Simulation summary

Compound	Symmetry	Method	Result
ThIn	Cmcm	DFT-r2SCAN	spin polarisation of the current, negative for the minority spin 8 %; lowest plasma frequency of any direction 2.41 eV; highest plasma frequency of any direction 4.23 eV; resistivity times mean free path 19.7 10⁻¹⁶ Ω m²; resistivity times mean free path, along the best axis 11.4 10⁻¹⁶ Ω m²; resistivity times mean free path, along the worst axis 34.1 10⁻¹⁶ Ω m²
LaScGe	I4/mmm	r2SCAN+rVV10	spin polarisation of the current, negative for the minority spin 53 %; root-mean-square Fermi velocity 2.94 10⁵ m/s; lowest plasma frequency of any direction 1.40 eV; resistivity times mean free path 34.4 10⁻¹⁶ Ω m²; resistivity times mean free path, along the best axis 27.0 10⁻¹⁶ Ω m²; resistivity times mean free path, along the worst axis 75.9 10⁻¹⁶ Ω m²
LaCuSb₂	P4/nmm	r2SCAN+rVV10	spin polarisation of the current, negative for the minority spin 0.0 %
zirconium tritelluride	P2₁/m	DFT-r2SCAN	spin polarisation of the current, negative for the minority spin 0.0 %; lowest plasma frequency of any direction 0.94 eV; highest plasma frequency of any direction 6.08 eV; resistivity times mean free path 29.2 10⁻¹⁶ Ω m²; resistivity times mean free path, along the best axis 14.0 10⁻¹⁶ Ω m²; resistivity times mean free path, along the worst axis 228.3 10⁻¹⁶ Ω m²
ScIrAs	Pnma	DFT-r2SCAN	spin polarisation of the current, negative for the minority spin 0.0 %; lowest plasma frequency of any direction 2.05 eV; highest plasma frequency of any direction 3.07 eV; resistivity times mean free path 21.7 10⁻¹⁶ Ω m²; resistivity times mean free path, along the best axis 16.9 10⁻¹⁶ Ω m²; resistivity times mean free path, along the worst axis 39.2 10⁻¹⁶ Ω m²
HgIn	R-3m	r2SCAN+rVV10	spin polarisation of the current, negative for the minority spin 0.0 %; root-mean-square Fermi velocity 14.29 10⁵ m/s; lowest plasma frequency of any direction 9.13 eV; resistivity times mean free path 8.4 10⁻¹⁶ Ω m²; resistivity times mean free path, along the best axis 7.8 10⁻¹⁶ Ω m²; resistivity times mean free path, along the worst axis 8.7 10⁻¹⁶ Ω m²
VMo₂P	I4̄2m	DFT-r2SCAN	spin polarisation of the current, negative for the minority spin 0.0 %; lowest plasma frequency of any direction 1.82 eV; highest plasma frequency of any direction 1.92 eV; resistivity times mean free path 27.4 10⁻¹⁶ Ω m²; resistivity times mean free path, along the best axis 26.7 10⁻¹⁶ Ω m²; resistivity times mean free path, along the worst axis 28.9 10⁻¹⁶ Ω m²
K₂Ni₃As₃	P6̄m2	r2SCAN+rVV10	spin polarisation of the current, negative for the minority spin 0.0 %; root-mean-square Fermi velocity 3.33 10⁵ m/s; lowest plasma frequency of any direction 0.90 eV; resistivity times mean free path 22.1 10⁻¹⁶ Ω m²; resistivity times mean free path, along the best axis 8.4 10⁻¹⁶ Ω m²; resistivity times mean free path, along the worst axis 118.3 10⁻¹⁶ Ω m²
KIr₂As₂	I4/mmm	r2SCAN+rVV10	spin polarisation of the current, negative for the minority spin 0.0 %; root-mean-square Fermi velocity 6.24 10⁵ m/s; lowest plasma frequency of any direction 1.82 eV; resistivity times mean free path 25.6 10⁻¹⁶ Ω m²; resistivity times mean free path, along the best axis 18.8 10⁻¹⁶ Ω m²; resistivity times mean free path, along the worst axis 96.0 10⁻¹⁶ Ω m²
LiNiRuGe	Pnma	DFT-r2SCAN	spin polarisation of the current, negative for the minority spin 0.0 %; lowest plasma frequency of any direction 4.27 eV; highest plasma frequency of any direction 4.76 eV; resistivity times mean free path 13.1 10⁻¹⁶ Ω m²; resistivity times mean free path, along the best axis 12.1 10⁻¹⁶ Ω m²; resistivity times mean free path, along the worst axis 13.7 10⁻¹⁶ Ω m²
TiNi₃P₂	Pmn2₁	DFT-PBEsol	spin polarisation of the current, negative for the minority spin 0.0 %
Rh₃PbB₂	P6/mmm	r2SCAN+rVV10	spin polarisation of the current, negative for the minority spin 0.0 %; root-mean-square Fermi velocity 3.94 10⁵ m/s; lowest plasma frequency of any direction 2.68 eV; resistivity times mean free path 16.2 10⁻¹⁶ Ω m²; resistivity times mean free path, along the best axis 8.6 10⁻¹⁶ Ω m²; resistivity times mean free path, along the worst axis 28.5 10⁻¹⁶ Ω m²
Hf5H3	R-3m	DFT-r2SCAN	spin polarisation of the current, negative for the minority spin 0.0 %; lowest plasma frequency of any direction 1.01 eV; highest plasma frequency of any direction 4.04 eV; resistivity times mean free path 18.6 10⁻¹⁶ Ω m²; resistivity times mean free path, along the best axis 12.8 10⁻¹⁶ Ω m²; resistivity times mean free path, along the worst axis 183.2 10⁻¹⁶ Ω m²
HoMo₆Se₆S₂	R3̄	r2SCAN+rVV10	spin polarisation of the current, negative for the minority spin 0.0 %; root-mean-square Fermi velocity 1.82 10⁵ m/s; lowest plasma frequency of any direction 0.97 eV; resistivity times mean free path 49.6 10⁻¹⁶ Ω m²; resistivity times mean free path, along the best axis 24.6 10⁻¹⁶ Ω m²; resistivity times mean free path, along the worst axis 101.3 10⁻¹⁶ Ω m²
MgPdH	P2₁3	DFT-r2SCAN	spin polarisation of the current, negative for the minority spin 0.0 %
Na₂CaPdBi₄	P4/nmm	r2SCAN+rVV10	spin polarisation of the current, negative for the minority spin 0.0 %; root-mean-square Fermi velocity 10.16 10⁵ m/s; lowest plasma frequency of any direction 2.08 eV; resistivity times mean free path 15.0 10⁻¹⁶ Ω m²; resistivity times mean free path, along the best axis 10.7 10⁻¹⁶ Ω m²; resistivity times mean free path, along the worst axis 72.8 10⁻¹⁶ Ω m²